Compound  Case  Functional  Remark  Initial-state O 1s binding-energy shift (relative to its element's mean in the defect-free film) [eV]  Initial-state O 1s binding-energy shift (relative to the same atom without the defect) [eV]
InGaZnO4 in the amorphous phase  O atom (bonded to 1 In, 1 Ga and 1 Zn; 3.51 Å from the defect) at an O vacancy holding one H (charge -1; as H on metal; the missing O was bonded to 2 Ga and 1 Zn; nearest metals Ga at 1.9 Å, Zn at 2.1 Å, Ga at 2.7 Å, Ga at 3.1 Å and Zn at 3.4 Å)  r2SCAN  not checked against measurements; a learned potential made the glass; it may ionize in a larger cell; metals trap two of the electrons, and in HSE06 such forms are almost never as stable as charge +1; without the cell's charged background, about 0.2 eV higher per unit of positive charge; with the core hole its sign may differ  0.00  0.18